Computed values

Compound; Symmetry; Method; N(E) within ~0.4 eV of EF [states/eV per atom]
ZrTi6Ge4; C2/m; DFT-HSE06; 0.649